We ran PBEsol on the W solute atom at the (100) surface of Cu in Fm$\bar{3}$m (surface: vicinal (9 $\bar{1}$ 1), unreconstructed, step direction: [011], terrace width: 11.4 Å, line density: 1 W per 7.6 Å of step, site: step foot, top layer, substituting Cu) and found that its height above the unrelaxed step edge is -1.69 Å, its offset from the unrelaxed step edge towards the lower terrace is 1.32 Å and its shortest W-Cu distance is 2.52 Å.

When the Al solute atom at the (110) surface of Mo in Im$\bar{3}$m (surface: vicinal (5 4 $\bar{1}$), unreconstructed, step direction: [1$\bar{1}$1], terrace width: 11.5 Å, line density: 1 Al per 8.1 Å of step, site: step foot, top layer, substituting Mo) is calculated with PBEsol, the height above the unrelaxed step edge is -2.10 Å, the offset from the unrelaxed step edge towards the lower terrace is 1.39 Å and the shortest Al-Mo distance is 2.72 Å.

When adsorbed atomic S on the (111) surface of Pt in Fm-3m (unreconstructed, with the A step (close-packed, with a square microfacet), on the vicinal (557) surface with terraces 13.6 Å wide, one S per 8.3 Å of step, with S at the step, in an fcc hollow, bonded to 1 Pt of the step's edge and 2 Pt of the terrace) is calculated with PBEsol, the height above the unrelaxed step edge is 1.51 Å, the offset from the unrelaxed step edge towards the lower terrace is -1.69 Å and the shortest S-Pt distance is 2.26 Å.

We ran PBEsol on the Au solute atom at the (111) surface of Ni in Fm$\bar{3}$m (Au dopant occupying a surface Ni lattice site at the step foot, one dopant per 7.3 Å step length, non-reconstructed (332) vicinal slab, 11.3 Å terraces, close-packed B-step with a triangular microfacet) and found that its height above the unrelaxed step edge is -1.79 Å, its offset from the unrelaxed step edge towards the lower terrace is 0.84 Å and its shortest Au-Ni distance is 2.48 Å.

When adsorbed S* on the (111) facet of Ag in Fm$\bar{3}$m (step-bound S* with 2 Ag of the edge row in its first shell, 1 S* per 8.6 Å of close-packed B step (triangular microfacet), unreconstructed vicinal (332), 13.2 Å terraces) is calculated with PBEsol, the height above the unrelaxed step edge is 1.42 Å, the offset from the unrelaxed step edge towards the lower terrace is 0.81 Å and the shortest S-Ag distance is 2.31 Å.

We ran PBEsol on adsorbed atomic C on the (0001) surface of Ru in P63/mmc (unreconstructed, with the A step (close-packed, with a square microfacet), on the vicinal (01-19) surface with terraces 10.5 Å wide on average, between A and B steps in turn, one C per 8.1 Å of step, with C at the step, in an fcc hollow, bonded to 2 Ru of the terrace and 1 Ru of the step's edge) and found that its height above the unrelaxed step edge is 1.07 Å, its offset from the unrelaxed step edge towards the lower terrace is -1.63 Å and its shortest C-Ru distance is 1.92 Å.

When the solute Ni on the (111) surface of Rh in Fm-3m (unreconstructed, with the B step (close-packed, with a triangular microfacet), on the vicinal (332) surface with terraces 12.3 Å wide, one Ni per 8.0 Å of step, with Ni attached to the step as an adatom) is calculated with PBEsol, the height above the unrelaxed step edge is -0.27 Å, the offset from the unrelaxed step edge towards the lower terrace is 2.11 Å and the shortest Ni-Rh distance is 2.38 Å.

When the Cd solute atom at the (111) surface of Pd in Fm$\bar{3}$m (unreconstructed vicinal (557), A-type steps, 13.4 Å terraces, Cd substituting for a surface-layer Pd atom at the step foot, one per 8.2 Å of step length) is calculated with PBEsol, the height above the unrelaxed step edge is -1.96 Å, the offset from the unrelaxed step edge towards the lower terrace is 1.65 Å and the shortest Cd-Pd distance is 2.72 Å.